HSE06 gives tetragonal Zr2InMg (space group No. 123) a calculated band gap E_g of 0.0 eV. HSEsol gives rhombohedral WVTe4 (space group No. 160) a max. atomic spin moment m_s of 1.448 μ_B. GGA-PBEsol gives Pt5Au (space group P4/mmm) a resistivity ρ at 300 K of 12 micro-ohm cm. GGA-PBEsol gives tetragonal PtNi3Ge2 (space group No. 99) a bulk elastic modulus of 198 GPa. DD-RSH-CAM gives trigonal TiSn2O6 (space group No. 162) (on the lattice of ZrSn2O6) a calculated band gap E_g of 4.7 eV. WC predicts that tetragonal Cu2InBSe4 (space group No. 82) has a formation energy per atom of -0.2 eV/atom. PBEsol+DMFT gives Ti3Ru (space group Fm-3m) a largest screened d-shell local moment in the paramagnetic phase of 0.673 μ_B, an instantaneous d-shell moment (maximum over sites) of 1.771 μ_B and a quasiparticle mass renormalisation of 1.389. r²SCAN predicts that Cs3RbTeHI (space group I4mm) has a calculated band gap E_g of 2.5 eV. LDA predicts that rhombohedral BaMgSe2 (space group No. 160) has a formation energy per atom of -1.7 eV/atom. rVV10 gives orthorhombic ordered Mg0.25Cd0.25Zn0.5O (space group No. 25) a wavenumber of the lowest-lying optical phonon at the Brillouin zone centre (negative if imaginary) of 71.92 cm-1. MACE-MPA-0 (machine-learned potential) gives tetragonal Ta4NiAl (space group No. 97) a G_Hill of 63.89 GPa, a VRH-averaged elastic modulus E of 173.7 GPa, a C11 of 303.9 GPa, a C12 of 190.1 GPa, a C13 of 148.0 GPa and a C33 of 284.6 GPa. r2SCAN-L predicts that tetragonal Nb2PtAu (space group No. 123) has a formation energy per atom of -0.3 eV/atom.